First-principles data

When a two-dimensional (2D) nanosheet of ordered Hf₀.₈Zr₀.₂Se₂ (strained +3% along both in-plane axes) is calculated with DFT-r2SCAN, the electron affinity (EA) is 4.89 eV. When a two-dimensional (2D) nanosheet of PtO₂ (using the SnO₂ cell parameters) is calculated with HSE06@PBE, the electron affinity (EA) is 5.06 eV. When a two-dimensional (2D) nanosheet of Hg₆TeS₃Se₂ (strained +2.4% along both in-plane axes) is calculated with DFT-r2SCAN (remark: doubtful), the electron affinity (EA) is 5.00 eV. We ran DFT-HSE06 on a two-dimensional (2D) nanosheet of ScSbSe₃ (remark: doubtful) and found that its electron affinity (EA) is 4.99 eV.